Calculated properties

compound	symmetry	method	result	observed
PtSn₄	Ccce, no. 68	r2SCAN	density ρ 9.29 g/cm^3; ΔE vs. competing phases 43 meV per atom; E_coh per atom 3.96 eV/atom; DOS at the Fermi level 0.29 per eV per atom	-
Cs₃BaBiZrTe₃	P2₁/c, no. 14	r2SCAN	density ρ 4.40 g/cm^3; ΔE vs. competing phases 96 meV per atom; E_coh per atom 3.29 eV/atom	-
TiV₄Al₂C₃	R3̄m, no. 166	r2SCAN	density ρ 4.92 g/cm^3; ΔE vs. competing phases 3 meV per atom; E_coh per atom 6.01 eV/atom; DOS at the Fermi level 0.44 per eV per atom	-
VCrAlB2	Cmcm	PBEsol	density ρ 5.22 g/cm^3; ΔE vs. competing phases 65 meV per atom; DOS at the Fermi level 0.81 per eV per atom	-
MnPd₃	P6₃/mmc, no. 194	r2SCAN	density ρ 10.41 g/cm^3; ΔE vs. competing phases 23 meV per atom; E_coh per atom 4.22 eV/atom; DOS at the Fermi level 0.80 per eV per atom	-
ZrSn₂O₆	Pmn2₁, no. 31	r2SCAN	density ρ 6.34 g/cm^3; ΔE vs. competing phases 24 meV per atom; E_coh per atom 5.72 eV/atom	-
Pb₃CdO₄	P4̄3n, no. 218	r2SCAN	density ρ 9.31 g/cm^3; ΔE vs. competing phases 312 meV per atom; DOS at the Fermi level 0.03 per eV per atom	-
Fe₂Co	P3̄m1, no. 164	r2SCAN	density ρ 8.23 g/cm^3; ΔE vs. competing phases -1 meV per atom; E_coh per atom 4.85 eV/atom; DOS at the Fermi level 0.27 per eV per atom	-
CuTcO₄	P3₁21, no. 152	r2SCAN+U	density ρ 3.77 g/cm^3; ΔE vs. competing phases 20 meV per atom	-
PbSe	I41/amd	r2SCAN+rVV10	density ρ 8.22 g/cm^3; ΔE vs. competing phases 25 meV per atom; E_coh per atom 3.55 eV/atom	PbSe (Fm-3m): cohesive energy = 523 kJ/mol (heats of formation); PbSe (NaCl type, Fm-3m): density = 8.273 g/cm³ (X-ray density from lattice constant)
PbSb₃OSe₂S₂F	C2/m, no. 12	r2SCAN+rVV10	density ρ 5.89 g/cm^3; ΔE vs. competing phases 17 meV per atom; E_coh per atom 3.54 eV/atom	-
GeSi₂O₆	P2₁2₁2₁, no. 19	r2SCAN	density ρ 2.88 g/cm^3; ΔE vs. competing phases 32 meV per atom; E_coh per atom 5.95 eV/atom	-
ZnGa₂GeN₄	I4̄, no. 82	r2SCAN	density ρ 6.11 g/cm^3; ΔE vs. competing phases 18 meV per atom; E_coh per atom 4.25 eV/atom	-
MgZn₄S₅	I4̄, no. 82	r2SCAN	density ρ 3.67 g/cm^3; ΔE vs. competing phases 13 meV per atom; E_coh per atom 3.34 eV/atom	-
Cs2HgSiTe4	C2/c	r2SCAN+rVV10	density ρ 5.16 g/cm^3; ΔE vs. competing phases -4 meV per atom; E_coh per atom 2.83 eV/atom	-
MgSnP₂	P4̄m2, no. 115	r2SCAN	density ρ 3.42 g/cm^3; ΔE vs. competing phases 19 meV per atom; E_coh per atom 3.33 eV/atom	-
Sn2S	Imma	r2SCAN	density ρ 4.29 g/cm^3; ΔE vs. competing phases 178 meV per atom; E_coh per atom 3.31 eV/atom; DOS at the Fermi level 0.03 per eV per atom	-
ZrTi₃N₄	Cmmm, no. 65	r2SCAN	density ρ 5.94 g/cm^3; ΔE vs. competing phases 53 meV per atom; E_coh per atom 6.75 eV/atom; DOS at the Fermi level 0.42 per eV per atom	-
CaLu₂Mg₂Ti₃O₁₂	I4₁/acd, no. 142	r2SCAN	density ρ 5.42 g/cm^3; ΔE vs. competing phases 18 meV per atom; E_coh per atom 6.55 eV/atom	-
Bi₂OS₂	P4/nmm, no. 129	r2SCAN	density ρ 7.50 g/cm^3; ΔE vs. competing phases -7 meV per atom; E_coh per atom 3.41 eV/atom	-
NiZn₂	Cmcm, no. 63	r2SCAN	density ρ 8.58 g/cm^3; DOS at the Fermi level 0.33 per eV per atom	-
CsCdSb	P63/mmc	r2SCAN+rVV10	density ρ 5.12 g/cm^3; E_coh per atom 2.15 eV/atom	-
ThRu₂B₂	Fddd, no. 70	r2SCAN	density ρ 10.19 g/cm^3; ΔE vs. competing phases -51 meV per atom; E_coh per atom 6.82 eV/atom; DOS at the Fermi level 0.28 per eV per atom	-
BaRu₂H₆	Fd3̄m, no. 227	r2SCAN	density ρ 6.66 g/cm^3; ΔE vs. competing phases 31 meV per atom	-
BeSb2	I41/amd	r2SCAN	density ρ 5.21 g/cm^3; E_coh per atom 2.40 eV/atom; DOS at the Fermi level 0.594 per eV per atom	-
Lu₆BeI₁₂	R3̄, no. 148	r2SCAN	density ρ 6.06 g/cm^3; ΔE vs. competing phases 34 meV per atom; E_coh per atom 3.64 eV/atom	-
RbNaMgSb	P4/nmm, no. 129	r2SCAN	density ρ 2.55 g/cm^3; ΔE vs. competing phases 115 meV per atom; E_coh per atom 1.97 eV/atom; DOS at the Fermi level 0.24 per eV per atom	-
HfTaZnGa₄Ge	Pmm2, no. 25	r2SCAN	density ρ 10.03 g/cm^3; ΔE vs. competing phases 27 meV per atom; E_coh per atom 4.16 eV/atom; DOS at the Fermi level 0.13 per eV per atom	-
OsW₂Te₄	C2/m, no. 12	r2SCAN+rVV10	density ρ 11.57 g/cm^3; ΔE vs. competing phases 414 meV per atom; E_coh per atom 4.77 eV/atom; DOS at the Fermi level 0.36 per eV per atom	-
Tb5Fe12As7	P4/mmm	r2SCAN	density ρ 7.73 g/cm^3; ΔE vs. competing phases 25 meV per atom; DOS at the Fermi level 0.36 per eV per atom	-
NaIn3Cl4	R3m	r2SCAN+rVV10	density ρ 3.86 g/cm^3; ΔE vs. competing phases 74 meV per atom; E_coh per atom 3.01 eV/atom	-
KBiO₂	C2/c, no. 15	r2SCAN+rVV10	density ρ 6.31 g/cm^3; ΔE vs. competing phases -46 meV per atom; E_coh per atom 3.84 eV/atom	-